Computed values

Task: estimate the DFT (r2SCAN) result for In1 La3 Pd2 Rh1 Sn2 [Amm2].
Answer: DOS(E$_F$) (with SOC) 0.65 per eV per atom

Q: What does DFT (r2SCAN) give for Cs1 O8 P2 Sb1 [P-3]?
A: The bulk elastic modulus is 33 GPa.

Q: What does r²SCAN+rVV10 give for Au1 Sr1 Te3 Y1 [Cmcm]?
A: The first-neighbor distance r(Au–Te) is 2.75 Å, the first-neighbor distance r(Y–Te) is 3.10 Å and the first-neighbor distance r(Sr–Te) is 3.37 Å.

Q: What does DFT (r2SCAN) give for Ga1 S5 Sn1 Sr2 [Cmc2$_1$]?
A: The PDOS(E$_F$) of strontium 4d orbitals per eV per atom of Sr is 0.11, the PDOS(E$_F$) of gallium 4s orbitals per eV per atom of Ga is 0.068, the PDOS(E$_F$) of gallium 4p orbitals per eV per atom of Ga is 0.061, the PDOS(E$_F$) of tin 5s orbitals per eV per atom of Sn is 1.13, the PDOS(E$_F$) of tin 5p orbitals per eV per atom of Sn is 0.13 and the PDOS(E$_F$) of sulfur 3p orbitals per eV per atom of S is 0.35.